HCl-modified H-Si(111) (originally one H on each top Si, 1.7 HCl/nm² added), recoil ejection of H from the surface, primary knock-on atom H in the topmost position, 1 H–Si bond to the slab, directed along the normal toward vacuum, 1.15 nm² cell, 0 K; r²SCAN+rVV10 on r²SCAN geometries (remark: the same calculation in r2SCAN missed its lab check on differences between elements' cohesive energies); E_removal (neutral H to infinite separation, unrelaxed): 3.66 eV